Computed values

| Crystal | Space group | Case | Theory | Result | experiment |
|---|---|---|---|---|---|
| InGaO3 | Pnma | - | DFT (r2SCAN) | bulk modulus 204 GPa | - |
| Na7Ca3Mo6O25 | P-6 | - | r2SCAN+U | density 3.26 g/cm³; energy above competing phases 85 meV/atom | - |
| Ag1 Cs1 Te1 | P213 | - | DFT (r2SCAN) | magnetic moment 0.00 μB/atom | - |
| ordered Ba0.5Sr0.5Be2N2 | P4/mbm | - | hybrid DFT (HSE06) | theoretical band gap 2.60 eV | - |
| Li1 N5 Sc2 Ti2 | P-1 | - | hybrid DFT (HSE06) | formation energy -1.72 eV/atom | - |
| Mg3 Si2 Zr4 | Amm2 | - | DFT (r2SCAN) | shear modulus 45 GPa; Young's modulus 114 GPa | - |
| Ta2W2C3N | Cmm2 | dilute Cu solute | DFT (r2SCAN) | heat of solution of Cu 2.46 eV; heat of solution of Cu at saturation 2.46 eV; change of volume by one atom of Cu -2.1 Å³; excess of the heat at saturation over that from the element 0.00 eV | - |
| GeS | R3m | - | optB86b-vdW | density 4.27 g/cm³; energy above competing phases 35 meV/atom | GeS (amorphous): density = 3.31 g/cm³ (red-brown form, specific gravity) |
| Te3 Th1 | Cmcm | - | r2SCAN+D4 | density 7.94 g/cm³; states at Fermi level 0.287 per eV per atom | Te3 Th1 (ZrSe3 type, monoclinic, P21/m): density = 7.44 g/cm³ (X-ray density, X-ray diffraction) |
| B2 In1 Ir1 O6 | R-3 | - | hybrid DFT (HSE06) | theoretical band gap 3.84 eV | - |
| As3 O1 Zr5 | P63/mcm | - | DFT (r2SCAN) | shear modulus 70 GPa; Young's modulus 183 GPa | - |
| Al1 O4 Ta1 | I-4m2 | - | DFT (r2SCAN) | formation energy -3.13 eV/atom | - |
| Ag7 Al1 Hg4 Mo1 Se8 Sn3 Te8 | P1 | - | r2SCAN+rVV10 | largest atomic moment 2.46 μB; magnetisation 0.00 T; size of the spin polarisation at Fermi level 0.00 %; lead of parallel spins over the best other order -8 meV per magnetic atom | - |
| Hf7 N10 Nb2 Rb1 | P-6m2 | - | DFT (r2SCAN) | magnetic moment 0.00 μB/atom | - |
| K2 O5 Si2 | I4/mcm | - | DFT (r2SCAN) | magnetic moment 0.00 μB/atom | - |
| TiPdGe | F-43m | interstitial H | the study of a defect (r2SCAN, against HSE06's band edges) | defect's formation energy in mid-gap, under the growth that favours it 1.62 eV; formation energy of interstitial H⁺ at the valence-band top 1.14 eV | - |